Simulation summary

DFT (r2SCAN) run on diamond cubic elemental silicon [Fd-3m], aluminum interstitial, net spin 1 μB at charge +2 and 0 μB at charge +1 (remark: one charge would lose its carrier to a band; this method missed its lab check) finished: E(2+/+) - E_VBM = -0.03 eV, E_CBM - E(2+/+) = 0.80 eV; vs experimental value: Si (Fd-3m): defect level above the valence band 0.17 eV (for Al, interstitial Al, tetrahedral site, double donor (+/++), approximate, DLTS and EPR), defect level above the valence band 0.17 eV (for Al, interstitial Al, double donor, second donor level (+/++))
ωB97M-V/SMD//B3LYP-D4 run on 2nd TS of Si-O scission in SiO2 wet etching (etchant NH3, water solvent, cluster model Si(OH)2F-OSiH3), 3 further explicit waters, etchant at 1 mol/L, associative path; at this point: Si-O forms finished: Wiberg bond order between the central Si and the leaving O = 0.62, IAO atomic charge at the Si centre = 1.90 e, IAO charge on the leaving O = -1.00 e, WBI(Si–O, forming) = 0.05
r2SCAN on r2SCAN+rVV10 geometries run on slab model of the orthorhombic Pca21 ZrO2 (011) surface (free-standing, 4 cation layers), polar axis c, with 3 H2O taken up on each face and 1 × (H⁺ taken off on the positive face and H⁺ added on the negative face) per 38 Å² cell (remark: not checked against measurements; some molecules are loosely bound and turn easily; sensitive to the arrangement of H) finished: E_vac(P+ face) − E_vac(P− face) = 0.03 eV
PBE0-D3(BJ)//ωB97X-D3(BJ) run on EI fragmentation Ni(CO)(N2) + e⁻ → [CO]⁺ + Ni(N2) + 2e⁻ (gas phase) (remark: not checked against measurements) finished: thermochemical threshold at 0 K = 16.30 eV